Ag$_{2}$LiO$_{6}$Pd$_{3}$ (P2/m) | PBEsol | V/N: 12.4 Å3/atom
SrCu2Al9 (P6/mmm) | MACE-MPA-0 (machine-learned potential) (remark: without LO-TO splitting) | top zone-centre optical mode: 405 cm^-1